DFT results

Calculations on substitutional Al on the Ge site in α-quartz GeO2 [No. 152] (in its lowest form at each charge) with HSEsol (remark: the supercell may bias an open shell's anisotropy; not checked against measurements) yield a lowest principal value of the elastic dipole (positive if it expands the crystal) (charge +1, Fermi level at the valence band top) of -0.3 eV, a middle principal value of the elastic dipole (positive if it expands the crystal) (charge +1, Fermi level at the valence band top) of 0.2 eV and a highest principal value of the elastic dipole (positive if it expands the crystal) (charge +1, Fermi level at the valence band top) of 2.5 eV. With LAK with a full core hole on r²SCAN geometries, we obtain for a hydroxyl's O at interstitial H (charge +1) in low-density amorphous InGaZnO4 (5.24 g/cm³) (remark: such values missed their lab check; a learned potential made the glass; some sites aren't minima in HSE06; some sites include a lasting rearrangement of the glass) a shift of the centroid of the O K-edge absorption (relative to the same atom without the defect, mean over 16 sites) of 0.80 eV, a shift of the centroid of the O K-edge absorption (relative to the same atom without the defect, lowest of 16 sites) of 0.48 eV, a shift of the centroid of the O K-edge absorption (relative to the same atom without the defect, highest of 16 sites) of 1.10 eV, a scatter (1σ) of the shift of the centroid of the O K-edge absorption (over 16 sites) of 0.20 eV, a shift of the centroid of the O K-edge absorption (relative to the same atom without the defect, mean over the 3 sites where it's bonded to 1 Ga and 1 Zn) of 0.79 eV and a shift of the centroid of the O K-edge absorption (relative to the same atom without the defect, mean over the 3 sites where it's bonded to 2 In and 1 Zn) of 0.74 eV. Calculations on an O atom (bonded to 3 In and 1 Zn at 1.98 to 2.24 Å) in a-InZnO (In:Zn = 1:1) (defect-free, quenched sample 1) with r²SCAN with semicore states (remark: such values missed their lab check; a learned potential made the glass; the sign means little, as η is near 1) yield a quadrupole coupling C_Q of ¹⁷O of -2.09 MHz. With rev-vdW-DF2, we obtain for an ordered monolayer of the silanetriol C6H8O3Si (O-H* + R-Si(OH)3 → O-Si(OH)2R* + H2O, R = phenyl) on α-quartz SiO2(0001) surface with a geminal silanol density of 9.7 nm⁻² (remark: this kind of calculation missed its lab check; the silanes aren't cross-linked; at one density or more, includes a rearrangement of the surface) a packing density with the lowest energy per molecule (out of 3.25 and 4.87) of 4.87 molecules/nm². Calculations on the splitting of surface-bound Ta(NH3)F2 into surface-bound TaF2 and NH3 on the nitrogen-terminated (10-11) face of the epsilon phase of TaN with harmonic transition-state theory on rev-vdW-DF2 (remark: this method missed its lab check on barriers; the barrier may be too low, as DFT didn't follow the whole path) yield a log10 of the forward rate constant in s⁻¹ (200 °C) of 8.4, a log10 of the forward rate constant in s⁻¹ (300 °C) of 9.1, a log10 of the forward rate constant in s⁻¹ (400 °C) of 9.6 and a log10 of the backward rate constant in s⁻¹ (300 °C, per site at unit coverages) of 4.8. With RPBE, we obtain for the (21-31) twin–matrix interface in WC-type WC (remark: not checked against measurements) a work of separation of 4.18 J/m². Calculations on gaseous Ti(NEt2)2 (name: bis(diethylamido)titanium) with ωB97X-D3(BJ) yield a Ti-N distance (center to ligand) of 1.922 Å and a N-Ti-N angle of 138 degrees. With HSE06, we obtain for an oxygen divacancy in cubic Sc2O3 [No. 206] (in its lowest form at each charge) (remark: not checked against measurements) a relaxation volume (charge -1, Fermi level at the valence band top) of 1.5 Å³ and a relaxation volume (charge -1, Fermi level at the conduction band bottom) of 0.2 Å³. Calculations on cyclo[C(CH2CH3)CH2CH2CHCHCH]* on Ru(0001) with rev-vdW-DF2 yield a shortest bond from adsorbate C to surface Ru of 2.15 Å, a shortest bond from adsorbate H to surface Ru of 1.85 Å, a longest C-C bond length within the adsorbate of 1.53 Å and a C-H bond length within the adsorbate of 1.16 Å. With rev-vdW-DF2, we obtain for CH2CHCH2 adsorbed on the Si-precovered (13.7 nm⁻²), Co/Si-terminated (100) surface of CoSi (1.17 nm² cell) (remark: this method missed its lab check on clean surfaces; the surface itself rearranges; the layer rearranges into a higher form than its reference, and a lower one may exist) a formation energy (against CH4(g) and H2(g)) of 1.53 eV and a change in adsorption energy from the clean surface (positive if weaker) of -0.30 eV. With optB88-vdW//rev-vdW-DF2, we obtain for the reaction cyclo[CH2CH2CH2CHCHCH]* → chd* + H* on Si-terminated tetragonal WSi2(112) (chd: 1,3-cyclohexadiene) (remark: not checked against measurements) a reaction energy (each species adsorbed separately) of -0.45 eV. With r²SCAN-D4//ωB97X-D3(BJ), we obtain for BCl(AsH3)(g) dissociating to BCl(g) and AsH3(g) (remark: not checked against measurements; the neutral has a lower form) a bond dissociation energy at 0 K of 0.08 eV. With HSE06 on r²SCAN geometries, we obtain for an In atom (bonded to 6 O; 3.86 Å from the defect) at interstitial H (charge -1; as H on metal; nearest metals Zn at 1.7 Å, Zn at 1.7 Å, Zn at 2.6 Å, In at 3.0 Å and Zn at 3.1 Å) in a-InZnO (In:Zn = 1:3) (remark: such values missed their lab check, which had only other elements; a learned potential made the glass; usually not the lowest form at this charge; includes a lasting rearrangement of the glass) a quadrupole coupling C_Q of ¹¹⁵In of 261 MHz. Calculations on the reaction aniline → C6H6N* + H* (by C-H scission, on the surface's metal atoms) on bare tetragonal W2N(001), of the β-Mo2N type (1.46 nm² cell, gas at 10 Pa) with transition-state theory on r²SCAN+rVV10 (remark: this method missed its lab check on sticking probabilities; the slab has a lower form) yield a Arrhenius activation energy of the reaction from the adsorbed state (250 °C) of 0.49 eV, a log10 of the prefactor of the reaction from the adsorbed state in s⁻¹ (250 °C) of 12.4, a log10 of the rate constant of the reaction from the adsorbed state in s⁻¹ (250 °C) of 7.7, a log10 of the reverse rate constant in s⁻¹ (250 °C) of 4.4 and a log10 of the reaction probability per collision (250 °C) of 0.0. Calculations on a slab model of the orthorhombic Pca21 ZrO2 (010) surface (free-standing, 2 cation layers) (polar axis c, in-plane lattice relaxed, with areas as cut, bare) with r²SCAN+rVV10 (remark: not checked against measurements; the film left that phase as it relaxed, and what it became depends on the search) yield a mean bond length of O bound to 2 cations (at the surface) of 1.96 Å, a mean Bader charge of O bound to 2 cations (at the surface) of -1.23 e, a mean bond length of O bound to 4 cations (at the surface) of 2.23 Å and a mean Bader charge of O bound to 4 cations (at the surface) of -1.38 e. With harmonic transition-state theory on rev-vdW-DF2, we obtain for the dissociation of adsorbed HI into adsorbed H and I on Mo(110) (remark: this method missed its lab check on barriers; the saddle is mainly another motion than the bond's breaking) a log10 of the forward rate constant in s⁻¹ (200 °C) of 12.3, a log10 of the forward rate constant in s⁻¹ (300 °C) of 12.4, a log10 of the forward rate constant in s⁻¹ (400 °C) of 12.4, a log10 of the backward rate constant in s⁻¹ (300 °C, per site at unit coverages) of -8.4 and a log10 of the reaction probability per collision from the gas (300 °C) of 0.0. With RPBE//rev-vdW-DF2, we obtain for N2H4* dissociation to 2 NH2* on Ir(111) pre-covered with 13.6 F atoms/nm² (1.03 nm² cell) (remark: no saddle, and the path may rise further) an energy of the proposed path's top above the adsorbed reactant of 0.87 eV and an energy of the proposed path's top above the separately adsorbed products of 0.59 eV. Calculations on Si2H6 adsorbed on amorphous Si2N2O (1.7 NH2/nm², 3.4 OH/nm², 3.4 NH/nm²) (1.18 nm² cell, gas at 10 Pa) with transition-state theory on r²SCAN+rVV10 (remark: not checked against measurements; one patch of a glass that a learned potential made; the slab has a lower form) yield a log10 of the equilibrium fractional coverage by the intact molecule, ignoring reactions (250 °C) of -7.8. Calculations on wurtzite GaN with Mg on 12.5% of the cation sites and compensating vacancies on 4.17% of the N sites (stress-free, one quasi-random Ga42Mg6N46 cell, lowest unconstrained path found for polarization reversal in 48 formula units) with r²SCAN+rVV10 (remark: not checked against measurements) yield a switching barrier of 93.9 meV per formula unit. With LAK + Landauer transport, we obtain for the Σ57 (227)[1-10] symmetric tilt grain boundary in CsCl-type RuAl (remark: the same calculation in r2SCAN missed its lab check on pure metals' clean boundaries) a specific resistance of 0.963 fΩ m², a mean electron reflection probability of 56.0 % and a Landauer conductance per area of 0.5809 ×10¹⁵ S/m². Calculations on gaseous AsH2(NMe2) (name: (dimethylamino)arsine) with binary-encounter-Bethe (BEB) theory on Hartree-Fock orbitals with an ωB97M-V threshold (remark: not checked against measurements) yield a total electron-impact ionization cross section at 10 eV of 0.248 Å², a total electron-impact ionization cross section at 12 eV of 0.943 Å², a total electron-impact ionization cross section at 15 eV of 2.19 Å², a total electron-impact ionization cross section at 20 eV of 4.90 Å², a total electron-impact ionization cross section at 30 eV of 8.82 Å² and a total electron-impact ionization cross section at 50 eV of 11.9 Å². Calculations on wurtzite GaN with Mg on 6.25% of the cation sites and W on 2.08% of the cation sites (stress-free, one quasi-random Ga44Mg3WN48 cell) with HSE06 (remark: not checked against measurements) yield a static permittivity perpendicular to c (at fixed strain) of 9.67 and a static permittivity along c (at fixed strain) of 11.03. With transition-state theory on HSE06-D3(BJ)//r²SCAN+rVV10, we obtain for the reaction SiH3(g) + Cl* → SiH3Cl(g) (abstraction by a radical) at a surface Si atom on Cl-covered Si(110) (1.25 nm² cell) (remark: r2SCAN+rVV10 missed its lab check on barriers; a barrierless path may exist; includes the strain of a crowded layer) a log10 of the rate of crossing the barrier in s⁻¹ (from the gas at 1 Torr, per free site, 400 °C) of 4.0, a log10 of the rate of crossing the barrier in s⁻¹ (from the gas at 1 Torr, per free site, 600 °C) of 4.1, a log10 of the rate of crossing the barrier in s⁻¹ (from the gas at 1 Torr, per free site, 800 °C) of 4.2 and a log10 of the rate of crossing the barrier in s⁻¹ (from the gas at 1 Torr, per free site, 1000 °C) of 4.3. Calculations on a Hf atom (bonded to 6 O at 1.96 to 2.47 Å; 3.4 Å from the defect's centre; 1.0 Å into the amorphous HfO2 from the interface) at an O vacancy with added NH (charge +2; 1.3 Å into the amorphous In2O3 from the interface) in a stack of all-amorphous HfO2-on-In2O3 stack with PBEsol ΔSCF on HSE06 geometries (remark: atoms' shifts narrowly missed their lab check; one small model of the interface; includes a wider rearrangement of the stack; the frozen core made Hf's shifts 21% too large in test molecules) yield a core-level Hf 4f binding-energy shift (relative to the same atom without the defect) of 0.15 eV, an initial-state part of the Hf 4f shift (relative to the same atom without the defect) of 0.18 eV and a final-state (screening) part of the Hf 4f shift (relative to the same atom without the defect) of -0.03 eV. Calculations on the gas-phase dissociation TiCpMe3 → TiCpMe2 + CH3 with PBE0-D3(BJ)//ωB97X-D3(BJ) (remark: not checked against measurements) yield a bond dissociation energy at 0 K of 2.29 eV. Calculations on gaseous RuMe(CO)⁺ (triplet, cation of: carbonyl(methyl)ruthenium) with ωB97X-D3(BJ) yield a Hirshfeld charge on the Ru atom of 0.78 e, a Hirshfeld charge on the methyl ligand of 0.09 e, a Hirshfeld charge on the carbonyl ligand of 0.13 e, a Hirshfeld spin population on the Ru atom of 1.94, a Hirshfeld spin population on the methyl ligand of 0.06 and a Hirshfeld spin population on the carbonyl ligand of 0.00. With scalar-relativistic LDA, we obtain for an isolated system of one neutral tin atom and one neutral platinum atom (lowest electronic state found, relative to the separate atoms) (remark: not checked against measurements) an interaction energy (0.4 Å apart) of 8463.2 eV, an interaction energy (0.45 Å apart) of 5886.3 eV, an interaction energy (0.5 Å apart) of 4232.8 eV, an interaction energy (0.6 Å apart) of 2345.3 eV, an interaction energy (0.7 Å apart) of 1347.0 eV and an interaction energy (0.8 Å apart) of 794.4 eV. With DD-r²SCAN, we obtain for an O interstitial in alpha-Al2O3 (net spin 1 μB at charge +1 and 0 μB at charge 0) (remark: the carrier changes its orbital on the way; such barriers missed their lab check, and real ones can be far lower) a Marcus capture barrier (hole capture at charge 0) of 0.02 eV. With RPBE, we obtain for pseudomorphic Pt on clean TiN(100) (remark: the same calculation in r2SCAN+rVV10 missed its lab check on wetting; includes a change of the substrate itself) an energy per atom to add monolayer 1 from the unstrained bulk metal (negative if it wets) of 0.59 eV, an energy per atom to add monolayer 2 from the unstrained bulk metal of 0.31 eV, a change in surface energy from the first monolayer, against the bulk metal of 1.06 J/m² and a binding energy per atom of the first monolayer against free atoms (positive if bound) of 4.24 eV. With ωB97X-D3(BJ), we obtain for gaseous InMe3(NHMe2) (name: (dimethylamine)trimethylindium) a zero-point energy of 5.490 eV. With rev-vdW-DF2, we obtain for the surface step TaBr5* + SiCl3* → TaBr4* + SiBrCl3* on the silicon-terminated (10-12) face of TaSi2 (remark: this method missed its lab check; the surface itself rearranges; the barrier may be far too high, as the path may not begin at the reactant's lowest pose; only an estimate, as no saddle converged) an activation barrier from the separately adsorbed reactants of 1.02 eV. Calculations on a slab model of the orthorhombic Pca21 HfO2 (001) surface (free-standing, 8 cation layers) (polar axis c, with 2 H2O taken up on each face and 1 × (H⁺ taken off on the positive face and H⁺ added on the negative face) per 26 Å² cell) with one-shot HSE06 on r²SCAN+rVV10 orbitals and geometries (remark: this method missed its lab check; sensitive to the arrangement of H; the k-mesh can miss a band edge) yield an ionisation energy (from the bulk band edge, polarization's positive face) of 6.91 eV and an ionisation energy (from the bulk band edge, polarization's negative face) of 5.99 eV.